formula & space group & method & magnetic moment per atom [Bohr magnetons per atom] \\
\hline
Nb8V2Tc4O7 & P4/mmm & r2SCAN & 0.0 \\